With HSE06, we obtain for GdY7O12 (I212121) a theoretical E_g (direct) of 5.57 eV.
Calculations on K3Tb2SbTe6 (C2/m) with HSE06 (remark: 4f levels left out) yield a theoretical E_g (direct) of 2.56 eV, a theoretical band gap with SOC of 2.27 eV and a theoretical lowest direct energy gap with spin–orbit effects of 2.36 eV.
With HSE06, we obtain for ordered BaGe2.5Si1.5O9 (P-6) a theoretical E_g (direct) of 5.53 eV and a theoretical band gap with SOC of 5.34 eV.
Calculations on NaLiMnTe2 (P3m1) with HSE06 yield a theoretical E_g (direct) of 2.71 eV and a theoretical band gap with SOC of 2.42 eV.
With HSE06, we obtain for CoRuS4 (P21/c) a theoretical E_g (direct) of 1.17 eV.
With HSE06, we obtain for K2FeF5 (Pnma) a theoretical E_g (direct) of 5.27 eV.
With HSE06, we obtain for KCO (I4/mmm) a theoretical E_g (direct) of 3.63 eV and a theoretical band gap with SOC of 3.61 eV.
Calculations on Eu(H2PO4)2·H2O (P-1) with HSE06 yield a theoretical E_g (direct) of 2.66 eV.
With HSE06, we obtain for Cs2PdBr2Cl2 (Cmmm) a theoretical E_g (direct) of 2.91 eV and a theoretical band gap with SOC of 2.82 eV.
Calculations on Rb2K3TlF6 (C2/m) with HSE06 yield a theoretical E_g (direct) of 5.30 eV, a theoretical band gap with SOC of 5.04 eV and a theoretical lowest direct energy gap with spin–orbit effects of 5.04 eV.
Calculations on PbNbF6 (C2/m) with HSE06 yield a theoretical E_g (direct) of 2.32 eV.
With HSE06, we obtain for Tl3Pb2US6 (C2/m) a theoretical E_g (direct) of 2.36 eV.